{"formula": "beta-N₄Si₃", "case": "germanium replacing silicon complexed with interstitial hydrogen (Ge_{Si}–Hᵢ), charge 0, spin 1/2, about Cs symmetry, nucleus: N with 3 Si at 1.74 Å, 3.61 Å from the atom with the most spin", "xc": "HSE06", "remark": "this charge is never the stable one", "¹⁴N Fermi contact hyperfine constant [MHz]": 1.80, "¹⁴N anisotropic hyperfine constant b (A∥ = a + 2b) [MHz]": 0.96, "¹⁴N NQCC [MHz]": -2.34, "quadrupolar asymmetry parameter ηQ": 0.07, "Voronoi atomic spin population ρ [electrons]": 0.025, "local s-channel spin population (PAW-sphere projection) [electrons]": 0.001}